[r2SCAN] rhombohedral NaPF6 (sodium hexafluorophosphate) [R-3]: formation energy = -2.96 eV per atom
[PBE] B3C2N3 [R3m]: formation energy = -0.75 eV per atom
[r2SCAN] orthorhombic Rb2LiVO4 [Cmc2_1]: formation energy = -2.44 eV per atom
[r2SCAN+U] monoclinic Fe2(OH)F5 [C2]: formation energy = -2.30 eV per atom
[r2SCAN] KPaOF4 [P-1]: formation energy = -3.78 eV per atom
[r2SCAN+D4] tetragonal Cl2·H2O [I-4]: formation energy = -0.67 eV per atom
[r2SCAN] rhombohedral LiMnH2 [R-3m]: formation energy = -0.15 eV per atom
[HSE06] tetragonal HfCuGeO [P4/nmm], no spin: formation energy = -1.35 eV per atom